RPBE-D3//r2SCAN+rVV10 predicts that C2H2 adsorbed on OH-terminated amorphous SiO2 (4.1 OH nm⁻²) (0.69 intact molecules per nm²) (remark: the same calculation in r2SCAN+rVV10 missed its lab check; one small patch, and a learned potential made the glass; the surface is metastable, as it has a lower form; at best metastable, as a reacted form is lower in r2SCAN+rVV10) has an energy of adsorption, negative when adsorption is favorable of -0.46 eV.
B2GP-PLYP-D3(BJ)//ωB97X-D3(BJ) predicts that the gas-phase dissociative electron attachment e⁻ + Sn(allyl) → Sn⁻ + allyl (remark: not checked against measurements) has a thermochemical threshold at 0 K of 0.98 eV.
LAK on r2SCAN geometries predicts that an O atom (bonded to 1 Ga and 3 Zn; 2.98 Å from the defect) at an O vacancy holding two H (charge 0; as two H on metals; the missing O was bonded to 3 In and 1 Zn; nearest metals Zn at 1.9 Å, In at 2.2 Å, In at 2.2 Å, In at 2.3 Å and Zn at 3.0 Å) in non-crystalline InGaZnO4 (remark: such values missed their lab check; a learned potential made the glass; the sign means little, as η is near 1) has a ¹⁷O QCC (C_Q) of -1.98 MHz.
r2SCAN ΔSCF gives the Sn_C defect in C (Fd-3m) (charge 0, atom: C with 3 C at 1.50 Å and 1 Sn at 1.88 Å, 1.9 Å from the defect) (remark: such values missed their lab check) a binding-energy shift of the C 1s photoemission peak from its position in the defect-free material of -1.50 eV, an initial-state C 1s binding-energy shift with respect to the pristine crystal of -1.37 eV and a screening contribution to the C 1s binding-energy shift with respect to the pristine crystal of -0.13 eV.
r2SCAN+rVV10 predicts that a free-standing ZrO2 slab (parent phase: polar orthorhombic Pca21, orientation: (001), cation layers: 6) (polarization along c, per 27 Å² cell: 1 H2O on each side, 1 H⁺ removed from the positive side and added to the negative side) (remark: not checked against measurements) has a cation interlayer relaxation Δd_1,2 vs. bulk (counted from the P+ surface) of -3.9 %, a cation interlayer relaxation Δd_2,3 vs. bulk (counted from the P+ surface) of -0.6 %, a cation interlayer relaxation Δd_3,4 vs. bulk (counted from the P+ surface) of -0.5 %, a cation interlayer relaxation Δd_4,5 vs. bulk (counted from the P+ surface) of 0.1 % and a cation interlayer relaxation Δd_5,6 vs. bulk (counted from the P+ surface) of -0.8 %.
CCSD(T)//ωB97X-D3(BJ) gives the gas-phase dissociative electron attachment e⁻ + CF3CF=CHF → CF3CFCH⁻ + F (parent molecule: (Z)-1,2,3,3,3-pentafluoropropene) (remark: not checked against measurements) a thermochemical threshold at 0 K of 2.91 eV.
HISS + transition-state theory with a kT/h prefactor gives V_N near the Si3N4/Al0.25Ga0.75N interface on the polar faces of Al0.25Ga0.75N (1.4 Å into the amorphous Si3N4 from interface 2, the N face, (000-1), of Al0.25Ga0.75N against Si3N4, total charge +2, reaction: H in the N vacancy → the vacancy + H on a nearby anion) (remark: one path at one site in one model; not checked against measurements) a log10 of the zero-point-energy-corrected forward reaction frequency in Hz (s⁻¹) at 125 °C of -4.0, a log10 of the zero-point-energy-corrected forward reaction frequency in Hz (s⁻¹) at 400 °C of 3.2, a log10 of the backward rate constant in s⁻¹, including ZPE correction, at 125 °C of -21.7 and a log10 of the backward rate constant in s⁻¹, including ZPE correction, at 400 °C of -7.3.
PBE0-D3(BJ)//ωB97X-D3(BJ) gives the gas-phase ion-pair formation e⁻ + nPr → CH3CH2CH⁺ (rearranged) + H⁻ + e⁻ (parent molecule: propyl radical) (remark: not checked against measurements) a thermochemical threshold at 0 K of 10.28 eV.